Simulation summary

Q: What does r²SCAN+rVV10 give for the reaction Si-C + HBr → Si-Br + H-C of one molecule with one Si-C bond in bridged organosilica glass (SiCOH) with 25% CH₂ and 75% O bridges (simulated as Si₃₂C₁₆O₄₈H₃₂) (scissile bond of 1.87 Å chosen to give a low-energy transition structure, attacked Si center bearing 2 O and 2 C, departing C bearing 2 H and 2 Si, angled 109°, 110° and 111° from that bond) (remark: not checked against measurements; the glass is a bond-switching model)?
A: The pre-reactive complex energy relative to the separated reactants (free molecule and empty glass) is -0.51 eV.